compound  space group  method  remark  excess enthalpy over a mechanical mixture of Pm CdAl₄SbAs₃Se and Pm CdAl₄SbP₃Se [meV per atom]
CdAl4SbAsP2Se  Pm  WC  doubtful: it includes the strain energy of another functional's geometry  -0.179